DFT results

Crystal & Symmetry & System & Theory & Remark & Result \\
\hline
KN6W4 & No. 187 & - & r²SCAN & - & crystallographic density D_x 10.21 g/cm^3; decomposition energy (negative if stable) 51 meV per atom; cohesive energy E_c 6.10 eV atom⁻¹; N(E_F) 0.24 per eV per atom \\
ordered W0.5Mo0.5O3 & No. 14 & - & r²SCAN & - & net magnetization 0.00 μB/atom \\
Bi2O6W & No. 13 & - & HSE06 & - & calculated minimum vertical gap between the valence and conduction bands 3.63 eV; calculated SOC-corrected band gap 3.22 eV \\
La2O5Zr & No. 62 & - & r²SCAN & - & net magnetization 0.00 μB/atom \\
Mo3Na2Ni2O12 & No. 33 & - & r²SCAN+U & the magnetic order is undecided & magnetic energy difference ΔE = E_other − E_FM (lowest-energy other order) -2 meV per magnetic atom \\
Pb2Rh3Sc2 & No. 139 & - & r²SCAN & - & E_form -0.63 eV atom⁻¹ \\
In4Pt2Zr5(111) surface & No. 55 & - & r²SCAN & - & surface energy σ 1.59 J m-2 \\
Ba8Bi2O11 & No. 2 & - & r²SCAN & - & volume 21.7 Å³/atom \\
Cr2W10N13 & P4/mbm & - & r²SCAN & - & rigidity modulus 218 GPa; modulus of elasticity in tension 538 GPa \\
Ga2KNaO12Ti4(001) surface & No. 11 & - & r²SCAN+rVV10 & - & semilocal ionisation potential IP = E_vac − E_V 5.15 eV; electron affinity (semilocal DFT) 1.60 eV \\
CuGa3Ir2 & No. 5 & - & r²SCAN & - & rigidity modulus 57 GPa; modulus of elasticity in tension 155 GPa \\
Th7N8 & Fm-3m & - & r²SCAN & - & crystallographic density D_x 10.53 g/cm^3; cohesive energy E_c 6.92 eV atom⁻¹; N(E_F) 0.325 per eV per atom \\
AgCTi2 & No. 59 & - & r²SCAN & - & net magnetization 0.00 μB/atom \\
LiGdAg3Ir3(SO4)8 & P-1 & (10-1) surface & r²SCAN & - & surface energy σ 0.56 J m-2 \\
Al2Cu3 & No. 63 & - & r²SCAN & - & volume 12.5 Å³/atom \\
Fe8Co11Ge4 & P-42m & - & r²SCAN & - & crystallographic density D_x 8.46 g/cm^3; decomposition energy (negative if stable) 21 meV per atom; cohesive energy E_c 4.74 eV atom⁻¹; N(E_F) 0.18 per eV per atom \\
BeN4WZn2(101) surface & No. 82 & - & r²SCAN & - & surface energy σ 1.57 J m-2 \\
Lu2Sc3O7 & C2/m & - & r²SCAN & - & volume 11.5 Å³/atom \\
Ni3Sc & No. 26 & - & r²SCAN & - & rigidity modulus 66 GPa; modulus of elasticity in tension 173 GPa \\
CrLi15O8 & No. 8 & - & r²SCAN & - & net magnetization 0.00 μB/atom \\
AsBeK(11-22) surface & No. 194 & - & r²SCAN+rVV10 & - & surface energy σ 0.69 J m-2 \\
EuPt2Si2(103) surface & No. 139 & - & r²SCAN & - & vacuum work function 3.79 eV \\
BaCe2O4 & Pnma & - & HSE06 & - & calculated band-gap energy 1.90 eV \\
MnN2Ti & No. 141 & - & r²SCAN & - & crystallographic density D_x 5.68 g/cm^3; decomposition energy (negative if stable) 30 meV per atom; cohesive energy E_c 5.61 eV atom⁻¹; N(E_F) 0.30 per eV per atom \\